[HSEsol] zinc tin bismuth arsenide (Zn7Sn8BiAs16) (I-4): volume = 25.7 Å³ per atom